First-principles data

According to HSE06 ΔSCF, a C atom (bonded to 1 H at 1.08 Å and 2 C at 1.27 to 1.52 Å; 1.1 Å from the defect's centre; 0.3 Å into the 4H-SiC from the interface at the Si face (0001) of 4H-SiC) at a regular C-C bond with added O (charge +2; 0.9 Å into the 4H-SiC from the interface at the Si face (0001) of 4H-SiC) in a stack of SiO2 on the polar faces of 4H-SiC (model 4) (remark: atoms' shifts narrowly missed their lab check; one small model of the interface; atoms move off their sites; the passivant doesn't stay bonded at the defect; a bond of the stack has broken; the named bond stays whole, and another breaks) has a C 1s core-level shift relative to the mean binding energy inside defect-free 4H-SiC of 2.95 eV.

According to r²SCAN ΔSCF on r²SCAN+rVV10 geometries, a C atom (bonded to 3 H and N; C-N 1.46 Å) of intact adsorbed Sn(NMe2)4 on bare monoclinic HfO2(-111) (coverage 0.76 per nm²) (remark: not checked against measurements) has a C 1s CLS w.r.t. C coordinated to 3 H and 1 N in a free Sn(NMe2)4 molecule of -0.11 eV, an initial-state C 1s CLS (ref.: C bonded to 3 H and N in gas-phase Sn(NMe2)4) of 1.30 eV and a ΔE<sub>FS</sub>(C 1s) relative to C bonded to 3 H and N in gaseous Sn(NMe2)4 of -1.41 eV.

At the r²SCAN ΔSCF on r²SCAN+rVV10 geometries level, a C atom (in C4H10AlO; bonded to H, O and 2 C) of the adsorbed product of the step N-H* + AlMe2(OiPr) → N-AlMe(OiPr)* + CH4 on (101) surface of α-cristobalite SiO<sub>2</sub> with NH<sub>2</sub> at a coverage of 4.9 nm⁻² (coverage 0.61 per nm²) (remark: not checked against measurements; one of several forms of this termination; the surface is metastable, as it has a lower form; the product may have lower forms) shows a chemical shift of the C 1s binding energy against C with H, O and 2 C neighbours in a free dimethylaluminium isopropoxide (DMAI) molecule of -1.49 eV, an initial-state part of the C 1s shift (relative to C bonded to H, O and 2 C in gaseous AlMe2(OiPr)) of -0.84 eV and a C 1s CLS, final-state (screening) term, relative to C bonded to H, O and 2 C in gaseous AlMe2(OiPr) of -0.65 eV.

According to HSE06 ΔSCF on r²SCAN+rVV10 geometries, a C atom (bonded to 3 C and N; C-C 1.52 to 1.53 Å, C-N 1.55 Å) of intact adsorbed SiH2(NHtBu)2 on clean Si(100)-p(2×2) surface with asymmetric dimers (coverage 0.42 per nm²) (remark: not checked against measurements; at best metastable, as a reacted form is lower) has a core-level C 1s binding-energy shift (relative to C bonded to N and 3 C in gaseous SiH2(NHtBu)2) of 0.21 eV.

At the r²SCAN ΔSCF on r²SCAN+rVV10 geometries level, a C atom (in C2H5N; bonded to 2 H and N) of the adsorbed product of the step NMe2* → MeN=CH2* + H* (earlier: NMe2 is adsorbed alone) on bare Cu(111) surface (coverage 1.14 per nm²) (remark: not checked against measurements; the product may have lower forms) shows a core-level C 1s binding-energy shift (relative to C bonded to 3 H and N in gaseous HNMe2, after adding the adsorbate-free surface's work function) of -1.54 eV, an initial-state part of the C 1s shift (relative to C bonded to 3 H and N in gaseous HNMe2, after adding the adsorbate-free surface's work function) of 2.58 eV and a final-state (screening) part of the C 1s shift (relative to C bonded to 3 H and N in gaseous HNMe2, after adding the adsorbate-free surface's work function) of -4.12 eV.

At the r²SCAN ΔSCF on r²SCAN+rVV10 geometries level, a C atom (in CH3; bonded to 3 H, and to Ru of the surface) of reacted Hf(MeCp)2Me(OMe) (split into C13H17HfO (on O) and CH3 (on Ru)) on (0001) face of ruthenium with 25% of its hcp hollows filled by oxygen in a 2×2 superstructure (coverage 0.57 per nm²) (remark: not checked against measurements; other products may be lower) shows a core-level C 1s binding-energy shift (relative to C bonded to 3 H and Hf in gaseous Hf(MeCp)2Me(OMe), after adding the adsorbate-free surface's work function) of -0.40 eV, an initial-state part of the C 1s shift (relative to C bonded to 3 H and Hf in gaseous Hf(MeCp)2Me(OMe), after adding the adsorbate-free surface's work function) of 2.03 eV and a final-state (screening) part of the C 1s shift (relative to C bonded to 3 H and Hf in gaseous Hf(MeCp)2Me(OMe), after adding the adsorbate-free surface's work function) of -2.43 eV.

According to HSE06 ΔSCF on r²SCAN+rVV10 geometries, a C atom (in C5H7O2; bonded to 3 H and C; one of 2 alike) of reacted acetylacetone (enol) (split into C5H7O2 (on C and Si) and H (on C)) on bare 4H-SiC(11-20) (coverage 0.93 per nm²) (remark: not checked against measurements; other products may be lower) has a C 1s BE shift relative to the free Hacac molecule (C bonded to 3 H and C), 2-atom average of -1.15 eV.

According to HSE06 ΔSCF on r²SCAN+rVV10 geometries, a C atom (bonded to H, 2 C and Mg; one of 5 alike) of intact adsorbed MgCp2 on ZrO<sub>2</sub>(-111) (monoclinic, hydroxylated, bridging OH at 4.5 nm⁻²) (coverage 0.75 per nm²) (remark: not checked against measurements; partly dissociated, with a bond stretched by over 18%; a bond of the surface opens) has a C 1s core-level shift with respect to C bound to H, 2 C and Mg in gas-phase magnesocene of -1.86 eV.

At the r²SCAN ΔSCF on r²SCAN+rVV10 geometries level, a C atom (bonded to H and 2 C; one of 4 alike) of intact adsorbed benzotriazole on amorphous Al2O3 with 7.2 OH per nm² (coverage 0.90 per nm²) (remark: not checked against measurements; one small patch, and a learned potential made the glass; the surface is metastable, as it has a lower form) shows a core-level C 1s binding-energy shift (relative to C bonded to H and 2 C in gaseous benzotriazole, a mean over 4 such atoms) of -0.02 eV, an initial-state part of the C 1s shift (relative to C bonded to H and 2 C in gaseous benzotriazole, a mean over 4 such atoms) of 0.78 eV and a final-state (screening) part of the C 1s shift (relative to C bonded to H and 2 C in gaseous benzotriazole, a mean over 4 such atoms) of -0.80 eV.

At the r²SCAN ΔSCF on r²SCAN+rVV10 geometries level, a C atom (in C3H7O; bonded to 3 H and C; C-C 1.52 Å) of reacted iPrOH (split into C3H7O (on Si) and H (on N)) on bare (0001) face of beta-Si<sub>3</sub>N<sub>4</sub> (coverage 0.67 per nm²) (remark: not checked against measurements; the surface is metastable, as it has a lower form; other products may be lower) shows a carbon 1s binding-energy shift relative to gas-phase (CH3)2CHOH C bonded to 3 H and C, averaged over 2 such atoms of -0.57 eV, an initial-state part of the C 1s shift (relative to C bonded to 3 H and C in gaseous iPrOH, a mean over 2 such atoms) of 0.38 eV and a final-state (screening) part of the C 1s shift (relative to C bonded to 3 H and C in gaseous iPrOH, a mean over 2 such atoms) of -0.95 eV.